Simulation summary

We ran DFT (LDA) on the V<sub>Sb</sub><sup>×</sup> defect in a sheet of GaAl<sub>3</sub>N<sub>3</sub>Sb (32 atoms per supercell, pure elements as reference) (remark: doubtful: it includes the strain energy of another functional's geometry) and found that its formation enthalpy is 0.5 eV.
When Ti<sub>6</sub>C<sub>3</sub>SO [#5] is calculated with BLYP, the mean density of states in a window of roughly ±0.4 eV centred on E<sub>F</sub> is 0.509 states/eV per atom and the Ti<sub>6</sub>C<sub>3</sub>O<sub>2</sub>–Ti<sub>6</sub>C<sub>3</sub>S<sub>2</sub> mixing energy (C2/m endmembers as reference) is 59.02 meV atom⁻¹.
When the V<sub>Si</sub><sup>×</sup> defect (site 1 of 4) in H-type La<sub>2</sub>Si<sub>2</sub>O<sub>7</sub> (44 atoms per supercell, pure elements as reference) is calculated with DFT-r2SCAN, the formation enthalpy is 12.0 eV.
We ran DFT-r2SCAN on the V<sub>Ga</sub><sup>×</sup> defect (site 1 of 2) in ordered In<sub>0.5</sub>Ga<sub>0.5</sub>As [#25] (supercell size: 24 atoms) and found that its average outward movement of the atoms coordinating the defect site is -0.254 Å and its largest host-atom relaxation distance is 0.442 Å.
We ran DFT-HSE06 on a neutral Ta-on-Ti antisite in Ti2Ta4Nb [P-1] (35-atom cell, from the pure elements) (remark: doubtful: it includes the strain energy of another functional's geometry) and found that its formation enthalpy is 0.0 eV.
When the (11-20) surface of ScAgGe [P-6m2] (6.5 Å film) is calculated with DFT-r2SCAN, the mean nearest-neighbour (NN) spacing is 2.683 Å, the height difference between the highest and lowest nuclei in the film is 4.673 Å and the minimum atomic pair distance r<sub>min</sub> is 2.601 Å.
We ran DFT (LDA) on the V<sub>Sb</sub><sup>×</sup> defect (site 1 of 3) in ordered AlP<sub>0.25</sub>Sb<sub>0.75</sub> [#160] (32 atoms per supercell, pure elements as reference) (remark: doubtful: it includes the strain energy of another functional's geometry) and found that its formation enthalpy is 3.4 eV.
We ran DFT-PBEsol on a neutral H interstitial in La9ScSn2 [P4/mmm] (24-atom cell) and found that its largest host-atom relaxation distance is 0.073 Å.
We ran r2SCAN+D3(BJ) on the H<sub>2</sub>V<sub>2</sub>O<sub>5</sub> (100) surface [#12] (t<sub>film</sub> = 11.9 Å) and found that its net spin moment is 0.2 Bohr magnetons per atom.
When the B<sub>Si</sub> defect in stannite Cu<sub>2</sub>ZnSiTe<sub>4</sub> [#121] (1/4 substitution) is calculated with DFT-HSE06, the computed largest energy gap near the Fermi level is 0.949 eV and the computed energy gap between occupied and unoccupied states is 0.000 eV. As measured, undoped Cu2ZnSiTe4 (stannite, I-42m) has a band gap of 1.47 eV (300 K, direct).
When the Fe<sub>Mn</sub> defect in MnAlF<sub>5</sub> [#63] (1/6 substitution) is calculated with DFT-PBEsol, the ΔE<sub>sub</sub> is 1.3 eV.
We ran r2SCAN+SOC on Ti<sub>3</sub>Nb<sub>3</sub>GeSi<sub>2</sub> [#189] and found that its computed band gap E<sub>g</sub> is 0.0 eV.
When a free-standing 2D crystal of SbSeCl is calculated with DFT-r2SCAN (remark: doubtful), the EA is 4.5 eV.
We ran DFT (LDA) on a (0001) film of Cu2Sn3 (about 13 Å thick, with Al for the outermost Sn) and found that its electron work function is 4.3 eV.
We ran DFT-r2SCAN on the Li<sub>Ga</sub> defect in Mg<sub>6</sub>ZnGa [#139] (1/5 substitution) (remark: doubtful: the k-mesh, or the interpolation on it, may be too coarse) and found that its a is 4.549 Å, its c is 15.78 Å and its mean distance between the dopant and its 12 nearest neighbours is 2.978 Å.
When the Sn<sub>Ga</sub> defect in ordered YZn<sub>2</sub>Ga<sub>0.5</sub>Al<sub>1.5</sub> [#115] (1/4 substitution) is calculated with BLYP (remark: doubtful: it includes the strain energy of another functional's geometry), the ΔE<sub>sub</sub> is 0.8 eV.
We ran DFT (LDA) on the B1 PbS (110) surface (t<sub>film</sub> = 8.3 Å) and found that its ionisation energy is 4.8 eV. When PbS (Fm-3m) is measured, the ionisation energy is 5 eV (photoemission threshold).
When CaMgP<sub>2</sub>Te<sub>6</sub> [#146] is calculated with MACE-MPA-0+D3(BJ) (machine-learned potential), the volume is 30 A^3/atom.
When Cl substituting for S (next to 1 Ca and 3 Mo) in CaMo6S8 [R-3] (1 in 16) is calculated with r2SCAN+SOC (remark: doubtful: it includes the strain energy of another functional's geometry), the ΔE<sub>sub</sub> is -0.4 eV.
When the (100) surface of Pb2SnSSe2 [Imm2] (6.3 Å film) is calculated with PET-MAD-S 1.6 (machine-learned potential), the surface formation energy is 0.6 J/m².
We ran DFT-PBEsol on a neutral Fe interstitial in YFePdSi2 [I-4m2] (25-atom cell, from the pure elements) and found that its formation enthalpy is 2.4 eV.
We ran vdW-DF2 on the (100) surface of In4GaP5 [I-4m2] (6.1 Å film) and found that its computed lowest direct bandgap is 0.888 eV. Experiment gives bulk Ga0.2In0.8P (alloy, F-43m) a band gap of 1.54 eV (single crystal, 300 K, direct, absorption).
When NbRuNiAl [#216] is calculated with DFT-PBEsol, the mean density of states in a window of roughly ±0.2 eV centred on E<sub>F</sub> is 0.989 states/eV per atom, the average Fermi velocity is 2.854 10⁵ m/s, the G<sub>VRH</sub> is 35.60 GPa, the Hill Young's modulus E<sub>H</sub> is 101.3 GPa, the elastic constant C<sub>11</sub> is 224.2 GPa and the elastic constant C<sub>12</sub> is 213.7 GPa.
When Sc<sub>2</sub>PdCuAl<sub>4</sub> [#38] is calculated with DFT-PBEsol, the elastic Debye temperature θ<sub>D</sub> is 491.6 K.